Q: What does r2SCAN on HSE06 geometries give for a substitutional Cu impurity at the Y site (Cu_Y) in cubic Y2O3 (Ia-3) (charge +1, spin 1/2, on the Y site with 6 O at a mean 2.28 Å, about C1 symmetry, nucleus: Y with 6 O at 2.21 to 2.44 Å, 2.33 Å from the atom with the most spin) (remark: hardly checked against measurements for such a metal; the isotropic part lacks core polarization)?
A: The ⁸⁹Y isotropic hyperfine coupling constant is 6.46 MHz and the anisotropic ⁸⁹Y hyperfine parameter b (A∥ = a + 2b) is 0.19 MHz.